Formula & Space group & Theory & γ$_{surf}$ [J/m2] \\
\hline
Zr$_{2}$Ge (312) surface & I4/mcm & r2SCAN meta-GGA & 1.99 \\
Dy$_{4}$Se$_{3}$ (01-15) surface & R-3m & r2SCAN+rVV10 & 0.86 \\